DFT results

crystal; space group; case; functional; E_surf [J/m^2]
intermetallic CaZnGa3; I-4m2, #119; (100) surface plane, 6.2 Å film; DFT (PBEsol); 1.01
cesium mercury gallium telluride CsHg2GaTe4; I222, #23; (001) surface plane, 18.9 Å film; DFT (r2SCAN); 0.12